Computed values

Y3SiSe2 (space group Immm) by DFT-r2SCAN -> density 5.12 g/cm³, energy above competing phases -9 meV/atom, cohesive energy 5.44 eV/atom, states at Fermi level 0.28 per eV per atom
Zn3GaAl5 (space group P3m1) by DFT-r2SCAN -> density 4.74 g/cm³, energy above competing phases 34 meV/atom, cohesive energy 2.77 eV/atom, states at Fermi level 0.33 per eV per atom
LiIrSe2 (space group R-3m) by r2SCAN+rVV10 -> density 8.09 g/cm³, energy above competing phases 98 meV/atom, cohesive energy 4.32 eV/atom
ZrSiTe (space group P4/nmm) by r2SCAN+D4 -> density 6.05 g/cm³, energy above competing phases -41 meV/atom, states at Fermi level 0.22 per eV per atom [observed: density 6.309 g/cm³ (tetragonal, X-ray density from lattice parameters)]
K2CuNpO6 (space group I4/m) by r2SCAN+U -> density 5.57 g/cm³
CaSi7As2 (space group P-4m2) by DFT-r2SCAN -> density 3.05 g/cm³, energy above competing phases 106 meV/atom, cohesive energy 4.26 eV/atom
Sc6Zr2HC6O (space group Fm-3m) by DFT-PBEsol -> density 4.61 g/cm³, energy above competing phases 2 meV/atom, states at Fermi level 0.13 per eV per atom
Ta2BC (space group Cmcm) by DFT-r2SCAN -> density 14.12 g/cm³, energy above competing phases 47 meV/atom, cohesive energy 8.13 eV/atom, states at Fermi level 0.33 per eV per atom
LiAgSe (space group P4/nmm) by r2SCAN+D4 -> density 5.56 g/cm³, energy above competing phases 29 meV/atom
CoNiSi4 (space group I41/amd) by DFT-r2SCAN -> density 5.04 g/cm³, cohesive energy 5.09 eV/atom, states at Fermi level 0.169 per eV per atom
CuBe2 (space group Fd-3m) by r2SCAN+rVV10 -> density 5.14 g/cm³, energy above competing phases -32 meV/atom, cohesive energy 4.11 eV/atom, states at Fermi level 0.14 per eV per atom
Zn2AuInTe4 (space group I-42m) by r2SCAN+rVV10 -> density 6.51 g/cm³, energy above competing phases 36 meV/atom, cohesive energy 2.84 eV/atom
ErSi (space group Pnma) by r2SCAN+rVV10 -> density 7.87 g/cm³, energy above competing phases -71 meV/atom, states at Fermi level 0.42 per eV per atom [observed: density 7.874 g/cm³ (FeB type, X-ray)]
monoclinic Y4Al2O9 by DFT-r2SCAN -> density 4.51 g/cm³, energy above competing phases 19 meV/atom, cohesive energy 6.97 eV/atom [observed: density 4.497 g/cm³ (ceramic, 99.5% dense, spark plasma sintered at 1800 C, Archimedes)]
Ba4P2O (space group Cmce) by DFT-r2SCAN -> density 4.66 g/cm³, energy above competing phases -15 meV/atom, cohesive energy 4.23 eV/atom
Nb2MoO8 (space group Cmm2) by r2SCAN+rVV10 -> density 5.20 g/cm³, energy above competing phases 5 meV/atom, cohesive energy 6.47 eV/atom
Na4Li2GeSbS2 (space group Pm) by vdW-DF3-opt2 -> density 2.77 g/cm³, energy above competing phases 99 meV/atom, states at Fermi level 0.24 per eV per atom
Na2PtGe3 (space group P63/mmc) by DFT-r2SCAN -> density 7.03 g/cm³, energy above competing phases 20 meV/atom, cohesive energy 3.56 eV/atom, states at Fermi level 0.24 per eV per atom
LiCuO2 (space group I4/m) by r2SCAN+U -> density 3.63 g/cm³, energy above competing phases 77 meV/atom
Ca4CrRhV2O12 (space group P-1) by r2SCAN+U -> density 4.70 g/cm³, energy above competing phases 51 meV/atom
CaDy3CrMn3B16 (space group Pm) by DFT-r2SCAN -> density 6.53 g/cm³, energy above competing phases 7 meV/atom, states at Fermi level 0.25 per eV per atom
perovskite MnVO3 (space group Pnma) by DFT-r2SCAN -> density 5.21 g/cm³, energy above competing phases 53 meV/atom, cohesive energy 5.64 eV/atom, states at Fermi level 0.26 per eV per atom
ScVC2 (space group P63/mmc) by DFT-r2SCAN -> density 4.70 g/cm³, energy above competing phases -26 meV/atom, cohesive energy 6.63 eV/atom, states at Fermi level 0.32 per eV per atom
TlBaLaSc2Se2S4 (space group Cc) by DFT-r2SCAN -> density 5.04 g/cm³, energy above competing phases 51 meV/atom, cohesive energy 5.03 eV/atom